First-principles data

Task: estimate the GGA-PBEsol result for the (0001) surface of beta-Sn3N4 in P63/m (6.9 Å film).
Answer: EA 5.56 eV

Task: estimate the PBE+D3(BJ) result for a sheet of BiSbS3 in Cm (1 layer) (remark: doubtful).
Answer: EA 5.09 eV

Task: estimate the PBE+D3(BJ) result for a 2D form of GaS in R3m (4-layer) (remark: doubtful).
Answer: EA 3.90 eV

Task: estimate the GGA-PBE result for the (001) surface of GeTe in Pnma (8.5 Å thin film).
Answer: EA 4.02 eV
Experiment gives GeTe (R3m) an electron affinity of 4.2 eV (2e+20 carriers per cm³, from Al-Al2O3-GeTe junction, tunnelling).

Task: estimate the DFT-LDA result for the (010) surface of ordered Ga₀.₈Al₀.₂P in Imm2 (9.7 Å thin film).
Answer: EA 4.63 eV

Task: estimate the PBE+D3(BJ) result for the (11-20) surface of ordered CdS₀.₅Te₀.₅ in P3m1 (8.6 Å thin film).
Answer: EA 3.76 eV

Q: What does GGA-PBEsol give for the (001) surface of Ba₂SnO₄ in I4/mmm (6.7 Å thin film)?
A: The EA is 1.41 eV.

Task: estimate the HSE result for a 2D form of ordered GaSe₀.₅S₀.₅ in P3m1 (4-layer).
Answer: EA 3.56 eV

Q: What does GGA-PBEsol give for the (010) surface of ordered Cd₀.₂₅Zn₀.₇₅O in Cm (6.6 Å thin film)?
A: The EA is 4.87 eV.

Task: estimate the PBEsol+D3 result for the (11-20) surface of LiAlS₂ in P3m1 (9.4 Å thin film).
Answer: EA 3.65 eV

Q: What does r2SCAN+rVV10 give for the (010) surface of Ga₃AlN₃P in Cm (6.7 Å thin film)?
A: The EA is 3.56 eV.

Q: What does r2SCAN+rVV10 give for the (110) surface of B1 PbS (12.5 Å thin film)?
A: The EA is 3.33 eV.
When PbS (Fm-3m) is measured, the electron affinity is 4.6 eV (300 K).

Q: What does GGA-PBE give for a sheet of GeSe?
A: The EA is 3.38 eV.

Task: estimate the revPBE result for the (010) surface of Nb2AsP in Imm2 (3.4 Å film).
Answer: EA 4.68 eV

Q: What does r²SCAN give for a 2D form of WSTe (remark: doubtful)?
A: The EA is 4.57 eV.

Task: estimate the HSE result for the (110) surface of anatase TiO₂ in I4₁/amd (6.6 Å thin film).
Answer: EA 3.71 eV
Experiment gives TiO2 (anatase, I41/amd) an electron affinity of 4.1 eV (conduction band minimum relative to vacuum).